With GGA-PBEsol, we obtain for the (110) surface of SrRh₂SiGe (P4/nmm, #129) (slab thickness = 8.5 Å) a surface energy σ of 1.2 J m-2.
With HSEsol, we obtain for PdPt2Sb2 (R-3m) a density of electronic states g(E) within roughly 0.2 eV on either side of the Fermi level of 0.306 states/eV per atom.
Calculations on orthorhombic RuB<sub>2</sub> with PBEsol+DMFT yield a largest screened d-shell local moment in the paramagnetic phase of 0.046 μ_B and a maximum equal-time d-shell moment of 1.505 μ_B.
With HSE, we obtain for ZnIrLa (No. 74) a K<sub>0</sub> of 107 GPa.
With MS0, we obtain for a (10-10) film of GaPdMg (approximately 8 Å thick, indexed in the ordered unit cell, with Y on the outermost Ga sites) an E<sub>vac</sub> − E<sub>F</sub> of 3.5 eV.
Calculations on ScLu<sub>2</sub>Mg<sub>3</sub>N<sub>3</sub>O<sub>3</sub> (No. 12) with HISS yield a longitudinal acoustic velocity (polycrystalline average) of 7.429 km/s, an aggregate shear-wave velocity V<sub>S</sub> of 4.587 km/s and an elastic Debye temperature θ<sub>D</sub> of 669.9 K.
Calculations on Ba2Mg4In3Ga (P-4m2) with mBEEF yield a density of electronic states g(E) within roughly 0.4 eV on either side of the Fermi level of 0.602 states/eV per atom.
With SG4, we obtain for L12 Cu<sub>3</sub>Au a density of electronic states g(E) within roughly 0.4 eV on either side of the Fermi level of 0.289 states/eV per atom.